Calculated properties

According to r²SCAN, the (1 0 0) surface of AlAu$_2$BaGa [P4/nmm] (4.6 Å thick film) has a DOS within ~0.2 eV of E$_F$ of 0.607 states/eV per atom. At the LDA level, the (1 1 1) surface of Fe [Fm-3m] (5.9 Å thick film) shows a DOS within ~0.2 eV of E$_F$ of 1.785 states/eV per atom. At the MS-PBEl level, the (1 0 1) surface of Sn$_2$Ta [I4/mcm] (4.3 Å thick film) (remark: doubtful: the cells may differ in a second way, such as a distortion that only some of them made, so their differences needn't come from the stated change) shows a DOS within ~0.2 eV of E$_F$ of 0.766 states/eV per atom. At the HSE06 level, the (0 1 0) surface of Pd$_5$Pt [C2/m] (4.1 Å thick film) shows a DOS within ~0.2 eV of E$_F$ of 1.282 states/eV per atom.